compound, space group, system, functional, remark, result
scheelite-type HfSiO4, I41/a, -1.2% biaxial strain in the (110) plane, HSE06+BSE, -, binding energy of the lowest direct exciton 0.873 eV; energy of the lowest bright exciton 5.979 eV; refractive index at 589 nm with excitons 2.052
K4SiGeAs4, I222, -, hybrid DFT (HSE06), -, highest zone-centre vibration of the computed cell 388.8 cm⁻¹; energy of mixing from K2SiAs2 and K2GeAs2 in the Ibam structure 1.110 meV/atom
Ga2AlP2Sb, Cm, -, DFT (r2SCAN), without LO-TO splitting, highest zone-center phonon 429 cm⁻¹
BaO, F-43m, -, DFT-LDA, -, energy relative to the P63/mmc structure 107.9 meV/atom
Cs2ZrBr5I, I4mm, ε_biax = -0.8% in the (100) plane, DFT (PBEsol), without LO-TO splitting, highest zone-center phonon 226 cm⁻¹
ordered In0.25Ga0.75Sb, Amm2, -, DFT (PBEsol), without LO-TO splitting, highest zone-center phonon 209 cm⁻¹
Mn3FeNi2Ge2, Fmmm, -, MACE-MPA-0 (machine-learned potential), -, volume 12.4 Å³ per atom
CaCuAgIn, F-43m, -, PET-OMAD-S (machine-learned potential), -, volume 19.3 Å³ per atom
Sc3GaAl2N6, P-3m1, -, DFT (PBEsol), -, elastic Debye temperature 828.8 K
4H-ZnS, -, shear strain of +4.5% between the [1-100] and [11-20] directions, DFT (r2SCAN), -, energy relative to the unstrained cell 4.293 meV/atom; shear stress 1.559 GPa
ZnHOF, R3m, space group Cm before optimization, SOGGA11, -, formation energy -1.37 eV per atom
Ti5Nb3, P4/mmm, -, DFT (PBEsol), -, bulk modulus 134 GPa